Calculated properties

Formula; Space group; System; Theory; Remark; Result
Ag2HgSiS2Se2; Fmm2; -; DFT (PBEsol); without LO-TO splitting; highest optical phonon frequency at Γ 464 1/cm
monoclinic lanthanum scandate; P21/m; -; DFT (PBEsol); without LO-TO splitting; highest optical phonon frequency at Γ 601 1/cm
rhombohedral InY2C; R-3m; -; r2SCAN meta-GGA; -; "Fermi-surface average of vF 3.265 10⁵ m/s; free-carrier plasma energy averaged over all directions 3.393 eV; in-plane Drude plasma frequency 3.874 eV; c-axis unscreened plasma energy 2.124 eV; ρ × λ (directional average) 22.06 10⁻¹⁶ Ω m²; ρ0λ within the basal plane 18.65 10⁻¹⁶ Ω m²"
Sc2B3C; Imm2; -; r2SCAN meta-GGA; -; formation energy per atom -0.84 eV per atom
tetragonal ordered Cs2S0.5Se0.5; P4/mmm; -; DFT (PBEsol); -; "lowest optical phonon frequency at Γ (imaginary shown as negative) 35.92 1/cm; average high-frequency dielectric constant 3.667; isotropically averaged refractive index n(λ → ∞) 1.915"
PbGeP2; I-42d; -; HSE06 hybrid DFT; -; computed minimum direct band gap 0.502 eV
orthorhombic AgLaSrSeTe2; Cmcm; -; HSE06 hybrid DFT; -; formation energy per atom -1.57 eV per atom
orthorhombic CoLuC2; Amm2; -; HSE12; "doubtful: the differences between the cells may be largely numerical noise or rounding; without LO-TO splitting"; highest optical phonon frequency at Γ 1398 1/cm
SnGeSi; Cm; -; PET-MAD-S 1.6 (machine-learned potential); -; "ω_max(Γ) of the simulation cell 435.3 1/cm; mixing energy relative to Ge2Si and Sn2Si in the Imma structure 4.644 meV/atom"
triclinic Ga3Zr4Hf2O3; P1; -; DFT-LDA; doubtful: it includes the strain energy of another functional's geometry; formation energy per atom -1.69 eV per atom
orthorhombic Co2MoTi; Cmmm; -; MACE-MPA-0 (machine-learned potential); -; "modulus of rigidity (Hill average) 61.66 GPa; Hill Young's modulus EH 167.9 GPa; isotropic Poisson ratio (VRH) 0.361; polycrystalline longitudinal elastic wave velocity vl 5.856 km s⁻¹; polycrystalline shear wave velocity 2.728 km s⁻¹; θD^el 387.9 K"
tetragonal CuMgSr2; P4mm; -; PET-OMAD-S (machine-learned potential); without LO-TO splitting; highest optical phonon frequency at Γ 220 1/cm
monoclinic CdCu2SiSSe3; Cm; +1.6% uniaxial strain parallel to [100]; optB88-vdW+U; -; average volume per atom 22.3 Å^3/atom
orthorhombic ordered In0.25Ga0.75Sb0.75As0.25; Pmm2; -; SOGGA; without LO-TO splitting; highest optical phonon frequency at Γ 240 1/cm
trigonal Al2Mo3V3C4; P3m1; keeping the Ta3Mo3Al2C4 lattice; r2SCAN meta-GGA; -; computed band-gap energy 0.00 eV
rhombohedral ZnGePAs; R3m; -; HSE06 hybrid DFT; -; "elastic tensor component C33 126.1 GPa; elastic tensor component C44 34.42 GPa; isotropic Poisson ratio (VRH) 0.242; polycrystalline longitudinal elastic wave velocity vl 5.143 km s⁻¹; polycrystalline shear wave velocity 2.999 km s⁻¹; θD^el 355.2 K"